First-principles data

formula; space group; theory; atomic volume [Å3/atom]
TiNbV₄; No. 216; SevenNet-0 (machine-learned potential); 15.0
Hf4GaSi; I422; BEEF-vdW; 19.3
PtRhCu₆; No. 123; AM05; 12.1
Y4Te3; R-3m; DFT (PBEsol); 29.3